Computed values

Task: estimate the r²SCAN+rVV10 result for a hexagonal BN(0001)/cubic CdS(110) stack.
Answer: separation work 0.253 J/m2, closest atomic contact across the interface 3.29 Å and interface dipole (ID) -0.290 eV